crystal	system	functional	integrated spin density summed over all Ga sites [electrons]	integrated spin density summed over all Li sites [electrons]	integrated spin density summed over all O sites [electrons]
monoclinic Ga2O3	Li_Ga, charge state -1, total spin 1/2, Ga site with CN = 4 (avg. Ga–O 1.84 Å), point group ≈ Cs	r²SCAN on HSE06 geometries	-0.02	0.00	1.02